Calculated properties

Task: estimate the DD-PBE0 on HSE06 geometries result for Te on O's site in monoclinic HfO2 [P21/c] (charge -1, spin 1/2, on the O site with 3 Hf at a mean 2.08 Å, about C1 symmetry, nucleus: Hf with 7 O at 2.04 to 2.28 Å, 3.03 Å from the atom with the most spin).
Answer: site spin magnetisation (Voronoi-cell integration) 0.172 electrons

Task: estimate the r²SCAN on r²SCAN+rVV10 geometries result for an N atom (in C6H18N3Sn; bonded to 2 C and Sn; one of 2 alike) of reacted Sn(NMe2)4 (split into C6H18N3Sn (on Ge and Si) and C2H6N (on Si)) on bare Si0.5Ge0.5(100), with buckled dimers (p(2×2)) (coverage 0.82 per nm²) (remark: one random arrangement of the alloy; other products may be lower).
Answer: initial-state Bader charge of N (no core hole) -1.30 e, final-state Bader charge of N, including the core-hole charge -1.21 e and gain in QTAIM electron population of the adsorbate due to the core hole (exaggerates the charge transfer) 0.32

Q: What does hybrid DFT (HSE06) give for an O vacancy with added H near the interface of SiO2 on the polar faces of 4H-SiC (3.1 Å into the amorphous SiO2 from interface 1, the Si face, (0001), of 4H-SiC against SiO2) (remark: one site in one model; its rebonding leaves an atom further out short of a bond; this method missed its lab check)?
A: The Fermi level above the 4H-SiC VBM at which charge states 0 and -1 have equal formation energy is 3.12 eV.

Q: What does RPBE on r²SCAN geometries give for an extra Zn atom in amorphous Ru72B28 (relaxed from the largest voids, mean over sites) (remark: not checked against measurements; a learned potential made the glass)?
A: The solution energy relative to bulk Zn is 0.86 eV.

Q: What does hybrid DFT (HSE06) give for an O atom (bonded to 1 Ga at 1.97 Å, 2 Zn at 1.98 to 2.06 Å and 1 In at 2.14 Å; 2.6 Å from the defect's centre; 3.5 Å into the amorphous InGaZn4O7 from the interface) at an O vacancy (charge 0; 2.7 Å into the amorphous InGaZn4O7 from the interface) in a stack of a-HfO2/a-InGaZn4O7 stack (remark: one small model of the interface)?
A: The q_IAO(O) in the ground state is -1.05 e.

Q: What does PBE0-D3(BJ)//ωB97X-D3(BJ) give for the gas-phase formation of Pt(CH3)Cl(CO)2 and Ga(CH3)2Cl from PtCl2(CO)2 and Ga(CH3)3 via ligand exchange (remark: not checked against measurements)?
A: The enthalpy of reaction at 298 K is -85.5 kJ/mol.

Task: estimate the one-shot HSE06 on r²SCAN+rVV10 orbitals and geometries result for a slab model of the tetragonal HfO2 (101) surface (P42/nmc, free-standing, 6 cation layers) (indexed on a 3.6 × 3.6 × 5.2 Å cell, with 2 H2O taken up on each face, doped with 2 La for Hf and 1 O vacancy per 45 Å² cell, dopants in the second cation layer at the face with the lower vacuum level before doping) (remark: the same calculation in r2SCAN+rVV10 missed its lab check; the doped film is only metastable with the dopants in the middle).
Answer: dopant segregation energy (mid-film reference, negative when segregation is favored) -0.121 eV per La

Q: What does ωB97M-V/SMD//B3LYP-D4 give for Si-N scission by HO2⁻(aq) (no O-O scission in the anion, SiCN modeled as the cluster Si(CH3)2(NH2)-NHSiH3) (3 further explicit waters, etchant at 1 mol/L, associative path) (remark: this method missed its lab check)?
A: The Gibbs free energy of the reactant complex relative to the separated reactants at 25 °C is 13.4 kJ/mol, the Gibbs free energy of the first transition state (Si-O bond formation) relative to the separated reactants at 25 °C is 62.9 kJ/mol, the G(adduct intermediate) − G(separated reactants) at 25 °C is 51.7 kJ/mol, the ΔG(separated reactants → TS2) for Si–N bond cleavage with transfer of hydrogen at 25 °C is 77.6 kJ/mol and the G_rel of the product complex (25 °C, reference: infinitely separated reactants) is -3.4 kJ/mol.

Q: What does r²SCAN+rVV10 give for a substrate-free Hf0.5Zr0.5O2 film with a thickness of 8 cation layers, cut parallel to the (101) plane of the polar Pca21 crystal (polar axis c, Hf and Zr in alternate planes, with 1 NH3 taken up on each face per 37 Å² cell) (remark: not checked against measurements; it may have no barrier to the lower form; only metastable)?
A: The mean metal–NH2 distance for NH2 bonded to 1 metal atom at the negative polar face is 2.05 angstrom, the mean atoms-in-molecules (AIM) charge of NH2 linked to 1 cation on the negatively poled face is -0.57 e, the average M–O_3c bond length on the negative polar face is 2.10 angstrom, the avg. O Bader charge (bound to 3 cations, negative polar face) is -1.31 e, the mean metal–OH distance for OH bonded to 1 metal atom at the negative polar face is 1.95 angstrom and the mean atoms-in-molecules (AIM) charge of OH linked to 1 cation on the negatively poled face is -0.65 e.

Q: What does DFT (r2SCAN) give for a Zn atom (bonded to 4 O; 3.81 Å from the defect) at an O vacancy (charge 0; the missing O was bonded to 1 Ga and 2 Zn; nearest metals Ga at 1.5 Å, Zn at 1.5 Å, Zn at 2.2 Å, Zn at 3.2 Å and Zn at 3.6 Å) in amorphous Ga-Zn mixed oxide with a molar Ga-to-Zn ratio of 1:5 (remark: such values missed their lab check; a learned potential made the glass)?
A: The C_Q (e²qQ/h) of ⁶⁷Zn is 27.7 MHz and the asymmetry ηQ of the quadrupole coupling tensor is 0.50.

Q: What does HSE06 on r²SCAN geometries give for a Zn atom (with a share of the trapped electrons; neighbours O at 1.96, 2.10 and 2.13 Å; nearest metal Ga at 2.59 Å; 1.66 Å from the defect) at an O vacancy (charge 0; the missing O was bonded to 2 Ga and 1 Zn; nearest metals Ga at 1.6 Å, Zn at 1.7 Å, Ga at 2.8 Å, Zn at 3.0 Å and Ga at 3.2 Å) in amorphous Ga-Zn oxide (Ga:Zn = 1:1) (remark: such values missed their lab check; a learned potential made the glass)?
A: The C_Q (e²qQ/h) of ⁶⁷Zn is 29.7 MHz and the asymmetry ηQ of the quadrupole coupling tensor is 0.89.

Task: estimate the ωB97M-V on a saddle from the learned potential OrbMol-v2 result for the gas-phase formation of Mo(CH2CHCH2)3(C2H5) and Zn(CH2CHCH2)(C2H5) from Mo(CH2CHCH2)4 and Zn(C2H5)2 via ligand exchange (remark: not checked against measurements; DFT didn't confirm this saddle).
Answer: electronic energy change from the separated reactants to the transition structure on the singlet potential energy surface 112.2 kJ/mol

Q: What does RPBE//rev-vdW-DF2 give for adsorbed CH2CCH on θ-CuAl2(101) with mixed Al/Cu termination (remark: the same calculation in rev-vdW-DF2 missed its lab check)?
A: The ΔE_form (ref. CH4(g) and H2(g)) is 4.49 eV.

Q: What does hybrid DFT (HSE06) give for V_O near the interface of an amorphous Al2O3 layer on bixbyite In2O3(001) (3.1 Å into the amorphous Al2O3 from interface 2, at a site bonded to 3 Al) (remark: one site in one model; one charge is only metastable; not converged with the cell's size; a lower structure may be missing; this method missed its lab check; includes rebonding)?
A: The mass-weighted displacement ΔQ between charge states +2 and 0 is 16.5 amu^½ Å.

Task: estimate the transition-state theory on rev-vdW-DF2 on r²SCAN+rVV10 geometries result for a single Ar atom on free-standing monolayer 1H-MoSe2 with O substituting one Se in the top layer (remark: not checked against measurements; bonds of the sheet break open; new bonds form within the sheet; assumes that the spin changes freely; rough, by a factor of ten or more; no tunnelling).
Answer: log₁₀ of the per-pore translocation rate in s⁻¹ from gas at 25 °C and 1 bar -135.4 and log₁₀ of the per-pore translocation rate in s⁻¹ from gas at 400 °C and 1 bar -56.7

Task: estimate the DD-PBE0 on HSE06 geometries result for a Ni-for-Hf substitution in tetragonal HfSiO4 [#141] (charge -1, spin 3/2, about Cs symmetry, nucleus: Si with 4 O at 1.62 Å, 2.82 Å from the atom with the most spin).
Answer: site spin magnetisation (Voronoi-cell integration) -0.001 electrons

Task: estimate the B3LYP-D4/C-PCM result for the second transition state in the aqueous oxidation of the Si-C bond of Si(OSiH3)(OH)2-CH3 (a cluster model of a low-k organosilicate) by H2SO5 (3 further explicit waters, etchant at 1 mol/L, its parts already together, multistep oxidation; at this point: C-O forms, Si-C breaks, O-O breaks and 2 H transfers).
Answer: Si–C distance to the leaving group 1.998 angstrom and imaginary-mode frequency νi (magnitude) 561 cm-1

Task: estimate the HSE06 on r²SCAN+rVV10 geometries result for Zn-Si co-doped h-BN-like AlN (16.7% Zn, 16.7% Si of cation sites), constrained to be planar (clamped to the wurtzite phase's (0001) plane at -2% biaxial strain, one quasi-random Al32Zn8Si8N48 cell) (remark: this method missed its lab check).
Answer: calculated bandgap (counting any defect levels) 3.54 eV

Task: estimate the r²SCAN+rVV10//rev-vdW-DF2 result for the dissociation of AlI3* into AlI2* and I* on the Al-terminated Al3Ti(110) surface precovered with 17.1 Al atoms/nm² (1.4 nm² cell) (remark: the same calculation in rev-vdW-DF2 missed its lab check on clean surfaces' barriers; the top lies below the separated reactants or products).
Answer: transition-state energy referenced to the vapour-phase reactant -1.46 eV and ETS(covered) − ETS(clean), both relative to the gas phase 1.01 eV

Task: estimate the DFT (r2SCAN) result for a single Y impurity in carbon-doped silicon oxide (SiCOH) with 25% CH2 bridging (charge +1, mean over cells' lowest sites) (remark: the glass is a bond-switching model).
Answer: Bader effective charge of Y, positive for electron loss 2.16 e and total spin moment M_tot 0.0 μB

Q: What does r²SCAN+rVV10 give for the etch step (*Ge)2(*GeI)GeI + H2O(g) → (*Ge)2(*GeI)Ge(OH) + HI(g) (H2O replacing I) on Ge(100)-2×1 with the dangling bond of every dimer atom saturated by one I (1.28 nm² cell)?
A: The newly formed Ge–O bond distance in the product state is 1.78 angstrom.

Q: What does r²SCAN+rVV10 give for the reaction Si-C + HBr → Si-Br + H-C of one molecule with one Si-C bond in amorphous SiOCN network in which 11% of the atoms are hydrogen (simulation cell Si40O40N18C10H14) (at one 2.03 Å bond picked for a low transition state, with the attacked Si bonded to 1 O, 1 N and 2 C, and the leaving C to 4 Si at angles of 99°, 115° and 116° to the bond) (remark: the glass is a bond-switching model)?
A: The zero-point vibrational energy correction for the pre-reactive complex with respect to the separated molecule and glass is 0.04 eV and the ZPVE contribution to the reaction energy ΔEr (w.r.t. the gas-phase reactant and guest-free glass) is 0.17 eV.

Q: What does DFT (r2SCAN) give for an O atom (bonded to 1 Ga and 2 Zn; 2.47 Å from the defect) at interstitial H (charge -1; as H on metal; nearest metals Ga at 1.6 Å, Zn at 2.0 Å, Ga at 3.1 Å, Zn at 3.1 Å and Zn at 3.2 Å) in amorphous Ga-Zn oxide (Ga:Zn = 5:1) (remark: such values missed their lab check; a learned potential made the glass; usually not the lowest form at this charge; includes a lasting rearrangement of the glass)?
A: The ¹⁷O quadrupole coupling constant (C_Q) is 5.38 MHz and the asymmetry ηQ of the quadrupole coupling tensor is 0.46.

Task: estimate the hybrid DFT (HSE06) result for a B-for-Ga substitution complexed with a Be interstitial defect in wurtzite GaN [#186] (charge +1, spin 1/2, about Cs symmetry, nucleus: Ga with 4 N at 1.94 to 2.04 Å, 3.29 Å from the atom with the most spin) (remark: this charge is never the stable one; the isotropic part lacks core polarization).
Answer: ⁶⁹Ga principal hyperfine coupling constant (smallest in magnitude) 300 MHz, intermediate-magnitude principal value of the ⁶⁹Ga hyperfine tensor 300 MHz and largest-magnitude principal value of the ⁶⁹Ga hyperfine tensor 332 MHz

Q: What does binary-encounter-Bethe (BEB) theory on G0W0 levels//ωB97X-D3(BJ) give for gaseous [LiH]2 (name: lithium hydride dimer) (remark: not checked against measurements)?
A: The σ_ion (total, electron impact, 70 eV) is 5.24 Å², the σ_ion (total, electron impact, 100 eV) is 4.61 Å², the σ_ion (total, electron impact, 200 eV) is 3.22 Å², the σ_ion (total, electron impact, 500 eV) is 1.73 Å² and the σ_ion (total, electron impact, 1000 eV) is 1.02 Å².

Task: estimate the DFT (PBEsol) result for a 5-atom Zn cluster on θ-TaN(0001) terminated by one monolayer of NH in the next N positions (lowest form found, unreacted with the surface) (remark: the same calculation in r2SCAN+rVV10 missed its lab check; a larger cell may hold a lower, longer shape; an idealized termination).
Answer: binding energy per atom relative to isolated adatoms (positive = bound) 0.45 eV, binding energy of one atom to the rest of the adsorbed cluster, relative to an isolated adatom (positive if bound) 0.70 eV, E/atom above the bulk metal 1.00 eV and per-atom atomisation energy of the adsorbed cluster into gas-phase atoms, leaving the clean slab 0.58 eV

Task: estimate the r²SCAN molecular dynamics result for the recoil ejection of AlF from the surface of fluorinated α-Al2O3(0001), with 15.3 bridging F per nm², then modified (O replaced by 2 F: 0.7 per nm²) (kick along the outward normal to the group AlF as a whole with ligands that it shared with its neighbours, which has 2 Al-O, 3 Al-F and 1 F-Al bonds to the surface and whose Al lies 3.50 Å below the highest atom, 1.37 nm² cell at 0 K, one trajectory after a recoil of 13.75 eV, the departing fragment being the kicked atoms with any ligands that hung on them, less any that have broken away) (remark: may be off, as the trajectory didn't conserve energy well).
Answer: departing fragment's kinetic energy normal to the surface at 81.6 fs 2.33 eV, departing fragment's kinetic energy normal to the surface at 102.02 fs 0.91 eV, departing fragment's kinetic energy normal to the surface at 131.64 fs 0.68 eV, departing fragment's kinetic energy normal to the surface at 165.58 fs 0.37 eV and departing fragment's kinetic energy normal to the surface at 365.52 fs 0.20 eV

Task: estimate the DFT (r2SCAN) result for a free-standing (10-10) slab, 0.48 nm thick, of hexagonal Re [#194] (4 atomic layers, both faces Re-terminated and cut 0.80 Å above the next layer) (remark: this method missed its lab check on elements' work functions).
Answer: Φ 4.64 eV

Task: estimate the r²SCAN on r²SCAN+rVV10 geometries result for a C atom (in C6H8Ru; bonded to 2 H and 2 C; one of 2 alike) of reacted (benzene)(1,3-cyclohexadiene)ruthenium (split into C6H8Ru (on O and Ru) and C6H6 (with no bond to the surface)) on Ru(0001), with a quarter layer of O in hcp hollows (2×2) (coverage 0.99 per nm²) (remark: other products may be lower).
Answer: initial-state Bader charge of C (no core hole) -0.01 e, final-state Bader charge of C, including the core-hole charge -1.05 e and gain in QTAIM electron population of the adsorbate due to the core hole (exaggerates the charge transfer) 0.72

Task: estimate the DFT (r2SCAN) result for a Zn atom (bonded to 4 O; 3.42 Å from the defect) at an O vacancy with one H 4.3 Å away (charge +1; as H on metal; the missing O was bonded to 3 Ga and 1 Zn; the metals nearest to the vacant site are Ga at 2.1 Å, Zn at 2.2 Å, Ga at 2.4 Å, Ga at 2.5 Å and Ga at 3.1 Å) in low-density amorphous InGaZnO4 (5.53 g/cm³) (remark: not checked against measurements; a learned potential made the glass; the structure isn't a minimum in HSE06; without the cell's charged background, about 0.2 eV higher per unit of positive charge; with the core hole its sign may differ).
Answer: initial-state Zn 1s core-level binding energy shift relative to the Zn average in the defect-free film 0.01 eV and Zn 1s BE shift (initial state only, same atom, defective minus pristine) -0.06 eV

Q: What does DFT (r2SCAN) give for F diffusing interstitially in tetragonal Ti2CN [#141] (at rest F takes a site of N and pushes that atom out, at the highest saddle for diffusion in three dimensions, F next to 3 Ti and 2 N and 2 C, host N displaced off the lattice sites)?
A: The minimum F-Ti distance is 1.94 angstrom, the minimum F-N distance is 2.01 angstrom, the minimum F-C distance is 2.32 angstrom and the off-center displacement of F from the vacancy at the nearest ideal N site is 1.08 angstrom.

Task: estimate the RPBE//rev-vdW-DF2 result for the reaction SiH3CH3* → SiH2CH3* + H* on Si-terminated C54-TiSi2(111) precovered with 3.9 (Cp) per nm² (1.82 nm² cell) (remark: the layer has a lower arrangement that the search missed; the reactant is unbound in this method, so this means little).
Answer: intrinsic activation energy of the surface step, from the adsorbed reactant 1.81 eV